Formula; Space group; System; Functional; Formation energy [eV/atom]
Ta₂MoCo₃; #166; -; PBE; -0.15
CsAuS; Pnma; -; HSEsol; -0.84
Cr₅F₁₃; #2; -; r2SCAN+U; -2.90
B3O4Cl; Cmc21; -; r2SCAN; -2.29
Mn₃Ni₈Cu₂Ga₃; #123; -; r2SCAN; -0.28
ZrH; Fm-3m; no spin; r2SCAN; -0.44
NaLiAl₂Te₄; #82; -; HSE06; -0.83
LaF (lanthanum monofluoride); #225; -; PBE; -2.37